First-principles data

The (100) surface of In2TeMoO8 in Cmmm (10.1 Å film) was studied in r2SCAN, where its calculated band gap equals 0.00 eV.
Within HSE06, a (001)-oriented surface of lead telluride PbTe$_2$ in Pa$\bar{3}$ (15.3 Å thick) (remark: doubtful: it includes the strain energy of another functional's geometry) is found to have a surface energy of 0.12 J/m2.
Y$_2$CoNiSn intermetallic in Pm was studied in HSE06, where its density of states within about 0.4 eV of the Fermi level equals 0.545 states/eV per atom.
BaRhPdBi$_2$ intermetallic in P2$_1$/m was studied in SevenNet-0 (machine-learned potential), where its lowest optical phonon at the zone centre (negative if imaginary) equals 27.78 cm⁻¹.
Al$_6$N$_2$P$_3$As in Cm was studied in r2SCAN, where its mean distance from Al to its nearest neighbour equals 2.028 Å.
Within PBEsol, Rh at the W position in β-WP$_2$ (1 out of 12) is found to have a density of states within about 0.4 eV of the Fermi level of 0.209 states/eV per atom.
Within HSE06, Pd at the Cu position (site 1 of 2) in enargite-type Cu$_3$PS$_4$ (1 out of 12) is found to have a calculated widest gap near the Fermi level of 0.998 eV, a calculated gap between filled and empty levels of 0.910 eV, a net spin moment of the cell of 1 μB and a largest spin moment on one atom of 0.548 μB.
Within SOGGA, Rh substituting for Ti in C54 TiSi2 in Fddd (6.25% Rh) is found to have a density of states within about 0.4 eV of the Fermi level of 0.339 states/eV per atom.
Within r2SCAN+D3(BJ)-ATM, the strontium palladium oxide Sr$_2$PdO$_4$ in Pbam is found to have an electron effective mass of 1.63 m_e.
Within LDA, Ti$_4$SiN$_2$ in Cmcm is found to have a volume of 11.6 Å³/atom.
A neutral Be monovacancy in beryllium nickel silicide BeNi$_2$Si in P4/mmm (periodic cell with 32 atoms) was studied in HSE06, where its density of states within about 0.4 eV of the Fermi level equals 0.315 states/eV per atom.
Within HISS, neutral interstitial Se in Hf$_5$S$_3$Se$_5$Te$_2$ in P3m1 (periodic cell with 45 atoms) is found to have a density of states within about 0.4 eV of the Fermi level of 0.166 states/eV per atom.
Within HSE06, W$_2$ReMoSn$_2$ intermetallic in Cmcm is found to have a density of states within about 0.4 eV of the Fermi level of 0.338 states/eV per atom.
Within r2SCAN+D3(BJ)-ATM, an ultrathin sheet of TaSn$_2$S$_4$Se$_2$ in C2/m (1 ML) (remark: doubtful: it includes the strain energy of another functional's geometry) is found to have a formation energy of -0.63 eV/atom.
Within PET-OMAD-S (machine-learned potential), a (010)-oriented surface of calcium zinc arsenide CaZnAs in C2/m (6.3 Å thick) is found to have a surface energy of 0.64 J/m2.
Within WC, a film, in (101) orientation, of Ti$_3$RuZn$_2$ intermetallic (~9 Å slab cut parallel to {310} of the cubic parent structure, with Hf occupying the outermost Ti sites) is found to have a density of states within about 0.2 eV of the Fermi level of 0.789 states/eV per atom, a spin polarisation near the Fermi level of 0.04 % and a largest spin moment on one atom of 0.743 μB.
A film, in (010) orientation, of zirconium platinum germanide Zr$_2$PtGe (ca. 8 Å thick, in the ordered crystal's own setting, outermost Pt sites occupied by Au) was studied in PBEsol, where its mean distance to the nearest neighbour equals 2.656 Å, its height between the outermost atoms equals 6.143 Å and its distance from a replaced site to the nearest atom of the rest of the film equals 2.770 Å.
Tl4Cr2F2I3Cl3 in C2 was studied in SevenNet-l3i5 (machine-learned potential), where its bulk modulus equals 14 GPa.
Within SevenNet-0+D3(BJ) (machine-learned potential), Ge at the Pb position (8-fold site) in antiferroelectric PbZrO$_3$ (1 out of 8) is found to have a substitution energy of 0.20 eV.
An ultrathin sheet of CoC$_4$N$_2$H$_4$Cl$_2$ was studied in r2SCAN (remark: doubtful: the run may have ended in a false, metastable or unconverged electronic or spin state), where its electron affinity equals 4.34 eV.
Within rVV10, a (110)-oriented surface of NbPt$_2$ intermetallic in I4/mmm (11.9 Å thick) is found to have a work function of 5.07 eV.
Ca$_4$La intermetallic in R$\bar{3}$m was studied in PET-OMat-S (machine-learned potential), where its shear modulus (Hill average) equals 8.57 GPa, its Young's modulus (Hill average) equals 22.14 GPa, its elastic constant C11 equals 33.26 GPa, its elastic constant C12 equals 11.39 GPa, its elastic constant C13 equals 8.01 GPa and its elastic constant C33 equals 37.95 GPa.
HfAgAu$_7$ intermetallic in Fmm2 was studied in r2SCAN, where its formation energy equals -0.17 eV/atom.
Pt at the Cu position (site 1 of 2) in kesterite Cu$_2$ZnSnSe$_4$ in I$\bar{4}$ (1 out of 10) was studied in r2SCAN, where its lattice constant a equals 5.709 Å, its lattice constant c equals 11.42 Å, its mean distance from the doped site to its 4 nearest neighbours equals 2.468 Å and its change in volume per atom equals 0.700 %.
Within PBEsol, Y3AgIn5 in P31m is found to have a density of states within about 0.4 eV of the Fermi level of 0.448 states/eV per atom.
A sheet of VPdTe4 in Cm (1 layer) was studied in MS0, where its magnetic moment equals 0.19 μB/atom.
Within r2SCAN, IrAl$_3$ intermetallic in Pnma (remark: doubtful: it relaxed to a cell whose proportions differ from the given one's by over 8%) is found to have a calculated band gap of 0.00 eV.
Within MS-B86bl, a sheet of MnCo2Se6 in C2/m (2 layers) is found to have a density of states within about 0.2 eV of the Fermi level of 0.390 states/eV per atom, a spin polarisation near the Fermi level of 12.02 % and a largest spin moment on one atom of 3.078 μB.
Within HSE06, the (1 0 0) face of tetragonal As2BaCrCu in #119 (film 6.1 angstroms in thickness) is found to have a density of states within about 0.2 eV of the Fermi level of 0.207 states/eV per atom and a largest spin moment on one atom of 3.404 μB.
Ca$_2$Cu$_7$Al$_3$ intermetallic in P2/m was studied in HSE12, where its density of states within about 0.4 eV of the Fermi level equals 0.332 states/eV per atom.
Within HSE06, the cesium thallium vanadium selenide Cs$_2$TlVSe$_4$ in I$\bar{4}$2m is found to have a calculated band gap of 2.58 eV.
Ni5Ge in Cmmm was studied in PBEsol+DMFT, where its largest lasting moment of a d shell in the paramagnet equals 0.180 μB, its largest instantaneous moment of a d shell equals 1.021 μB and its mass enhancement of the quasiparticles equals 1.755.